crystal; symmetry; case; theory; result
C4S6; P21/c; at 6 GPa; DFT-LDA; effective mass of electrons 0.80 mₑ
AuAgCo2In2; P3m1; -; PBEsol+DMFT; "largest paramagnetic-state d-shell local moment at long times 1.233 μ_B; largest unscreened (instantaneous) d-shell local moment 1.691 μ_B; effective mass enhancement 3.334"
LuNb2Al4; I4/mmm; -; PBEsol+DMFT; "largest paramagnetic-state d-shell local moment at long times 0.084 μ_B; largest unscreened (instantaneous) d-shell local moment 1.754 μ_B; effective mass enhancement 1.073"
Tl2MnSiSe4; I-42m; -; HSE; total magnetic moment per atom 0.0 μ_B/atom